Simulation summary

RPA@PBEsol//r2SCAN+rVV10 predicts that the reaction 1/2 Cl2(g) → Cl(surface) on Si(111), with one Cl on each top Si atom, after adsorbing 6.9 Cl per nm² (1.15 nm² cell) (remark: r2SCAN+rVV10 missed its lab check on metals; a rebuilt layer, which a real surface needn't reach) has a mean reaction energy between zero coverage and this coverage of -1.11 eV. rev-vdW-DF2//r2SCAN+rVV10 predicts that the reaction HCl(g) → Cl(surface) + 1/2 H2(g) on initially bare Al(100), after adsorbing 3.1 Cl per nm² (1.27 nm² cell) (remark: r2SCAN+rVV10 missed its lab check; a rebuilt layer, which a real surface needn't reach) has a mean reaction energy between zero coverage and this coverage of -1.35 eV. RPBE//r2SCAN+rVV10 gives the reaction S(g) → S(surface) on S/NiAl(110) with 1.1 S atoms nm⁻² adsorbed on the originally clean surface (lateral cell area of 0.92 nm²) (remark: r2SCAN+rVV10 missed its lab check) a mean reaction energy between zero coverage and this coverage of -4.33 eV. RPBE//r2SCAN+rVV10 gives the reaction Br(g) → Br(surface) on initially bare Si0.5Ge0.5(100), with buckled dimers (p(2×2)), after adsorbing 13.1 Br per nm² (1.23 nm² cell) (remark: r2SCAN+rVV10 missed its lab check on metals; a rebuilt layer, which a real surface needn't reach; one random arrangement of the alloy) a mean reaction energy between zero coverage and this coverage of -2.24 eV. rev-vdW-DF2//r2SCAN+rVV10 predicts that the reaction HF(g) → HF(surface, split or whole) on AlN(10-10), with one F on each top Al and one H on each top N, after adsorbing 6.5 HF per nm² (lateral cell area of 0.93 nm²) (remark: not checked against measurements; a rebuilt layer, which a real surface needn't reach) has a mean reaction energy between zero coverage and this coverage of -1.15 eV and a coverage-averaged reaction energy, 4.3 nm⁻² → this coverage of -1.41 eV. RPBE//r2SCAN+rVV10 gives the reaction O(surface) + 2 HCl(g) → 2 Cl(surface) + H2O(g) on initially bare α-Al2O3(0001), after replacing 2.9 O per nm² by 2 Cl each (1.37 nm² cell) (remark: not checked against measurements) a mean reaction energy between zero coverage and this coverage of -1.42 eV and a coverage-averaged reaction energy, 0.7 nm⁻² → this coverage of -1.22 eV. r2SCAN+rVV10 gives the reaction 1/2 I2(g) → I(surface) on clean Cu(111) surface after uptake of 6.1 I atoms/nm² (lateral cell area of 0.66 nm²) (remark: this method missed its lab check) a mean reaction energy between zero coverage and this coverage of -2.07 eV and a coverage-averaged reaction energy, 4.6 nm⁻² → this coverage of -2.06 eV. r2SCAN+rVV10 predicts that the reaction F(g) → F(surface) on F/TiN(100) with 5.6 F atoms nm⁻² adsorbed on the originally clean surface (lateral cell area of 0.71 nm²) (remark: not checked against measurements) has a mean reaction energy between zero coverage and this coverage of -5.40 eV. rev-vdW-DF2//r2SCAN+rVV10 predicts that the reaction HF(g) → F(surface) + 1/2 H2(g) on Ge(100) slab with F surface coverage of 3.1 atoms per square nanometre, built from the bare p(2×2) surface with buckled dimers (lateral cell area of 1.28 nm²) (remark: r2SCAN+rVV10 missed its lab check on metals) has a mean reaction energy between zero coverage and this coverage of -0.79 eV. r2SCAN+rVV10 predicts that the reaction O(surface) + 2 HF(g) → 2 F(surface) + H2O(g) on reorganized form of the bare monoclinic HfO$_{2}$ (001) facet after removal of 5.7 O/nm² and addition of 2 F in place of each (lateral cell area of 1.05 nm²) (remark: not checked against measurements) has a mean reaction energy between zero coverage and this coverage of -2.50 eV and a coverage-averaged reaction energy, 2.8 nm⁻² → this coverage of -2.10 eV. rev-vdW-DF2//r2SCAN+rVV10 predicts that the reaction O(surface) + 2 HCl(g) → 2 Cl(surface) + H2O(g) on initially bare bixbyite In2O3(111), after replacing 1.7 O per nm² by 2 Cl each (1.78 nm² cell) (remark: not checked against measurements) has a mean reaction energy between zero coverage and this coverage of -2.71 eV and a coverage-averaged reaction energy, 0.6 nm⁻² → this coverage of -2.65 eV. RPBE//r2SCAN+rVV10 predicts that the reaction OH(surface) + 1/2 Cl2(g) → Cl(surface) + 1/2 O2(g) + 1/2 H2(g) on hydroxylated wz-ZnO(0001) with a bridging OH density of 5.6 nm⁻², after 1.8 nm⁻² of the OH were replaced by Cl (lateral cell area of 1.08 nm²) (remark: not checked against measurements; a rebuilt layer, which a real surface needn't reach; the polar slab has an unscreened field) has a mean reaction energy between zero coverage and this coverage of 0.37 eV. RPBE//r2SCAN+rVV10 gives the reaction 1/2 N2(g) → N(surface) on initially bare RuAl(110), after adsorbing 8.0 N per nm² (1.00 nm² cell) (remark: r2SCAN+rVV10 missed its lab check; r2SCAN+rVV10's magnetism here may be an artefact; this coverage is unstable against its neighbours, or a lower structure was missed) a mean reaction energy between zero coverage and this coverage of 0.10 eV and a coverage-averaged reaction energy, 4.0 nm⁻² → this coverage of 0.55 eV. RPBE//r2SCAN+rVV10 gives the reaction Br(g) → Br(surface) on clean Au(100) surface after uptake of 5.9 Br atoms/nm² (lateral cell area of 1.34 nm²) (remark: r2SCAN+rVV10 missed its lab check) a mean reaction energy between zero coverage and this coverage of -1.79 eV. r2SCAN+rVV10 predicts that the reaction NH2(surface) + HF(g) → F(surface) + NH3(g) on β-Si3N4(0001) with 6.0 NH2 and 6.0 NH per nm², after replacing 2.0 NH2 per nm² by F (1.50 nm² cell) (remark: not checked against measurements) has a mean reaction energy between zero coverage and this coverage of -1.08 eV and a coverage-averaged reaction energy, 0.7 nm⁻² → this coverage of -1.11 eV. r2SCAN+rVV10 predicts that the reaction 1/2 N2(g) → N(surface) on initially bare Ru(0001), after adsorbing 15.9 N per nm² (0.76 nm² cell) (remark: this method missed its lab check; a rebuilt layer, which a real surface needn't reach) has a mean reaction energy between zero coverage and this coverage of -0.17 eV and a coverage-averaged reaction energy, 11.9 nm⁻² → this coverage of 0.47 eV. RPBE//r2SCAN+rVV10 gives the reaction F(g) → F(surface) on (2×1) O/Mo(110) surface (1/2 ML O in 3-fold hollows) with an additional 3.6 adsorbed F per nm² (lateral cell area of 1.12 nm²) (remark: r2SCAN+rVV10 missed its lab check) a mean reaction energy between zero coverage and this coverage of -4.33 eV. r2SCAN+rVV10 predicts that the reaction O(surface) + 1/2 S2(g) → S(surface) + 1/2 O2(g) on rearranged form of bare β-Ga2O3(010), after replacing 7.3 O per nm² by S (lateral cell area of 1.37 nm²) (remark: not checked against measurements; a rebuilt layer, which a real surface needn't reach) has a mean reaction energy between zero coverage and this coverage of 0.88 eV. rev-vdW-DF2//r2SCAN+rVV10 gives the reaction O(surface) + 2 HCl(g) → 2 Cl(surface) + H2O(g) on initially bare α-quartz SiO2(0001), closed by siloxane bridges, after replacing 0.7 O per nm² by 2 Cl each (1.44 nm² cell) (remark: not checked against measurements) a mean reaction energy between zero coverage and this coverage of 0.26 eV. RPBE//r2SCAN+rVV10 predicts that the reaction 1/2 H2(g) → H(surface) on clean Ir(111) surface after uptake of 11.8 H atoms/nm² (lateral cell area of 0.76 nm²) (remark: r2SCAN+rVV10 missed its lab check) has a mean reaction energy between zero coverage and this coverage of -0.26 eV and a coverage-averaged reaction energy, 7.9 nm⁻² → this coverage of -0.15 eV. r2SCAN+rVV10 predicts that the reaction F(g) → F(surface) on clean W(110) surface after uptake of 1.2 F atoms/nm² (lateral cell area of 0.85 nm²) (remark: this method missed its lab check) has a mean reaction energy between zero coverage and this coverage of -4.97 eV. rev-vdW-DF2//r2SCAN+rVV10 gives the reaction Br(g) → Br(surface) on clean Ag(100) surface after uptake of 6.0 Br atoms/nm² (lateral cell area of 1.33 nm²) (remark: r2SCAN+rVV10 missed its lab check) a mean reaction energy between zero coverage and this coverage of -2.93 eV.